DFT results

Hf2ZrSnS8 (space group C2/m) | rev-vdW-DF2 | formation energy: -1.37 eV per atom
lanthanum nickel silicide La3NiSi3 (space group Imm2), (010) slab, 6.5 Å film | DFT-PBEsol | work function: 3.57 eV
Ti-Mo-Cu compound Ti6MoCu (space group I4/mmm), (100) slab, 6.4 Å film | DFT-HSE06 | calculated band gap: 0.00 eV
strontium indium aluminum silicide Sr3InAlSi2 (space group Imm2), (010) slab, 4.8 Å film | DFT (LDA) | density of states within about 0.2 eV of the Fermi level: 0.662 states/eV per atom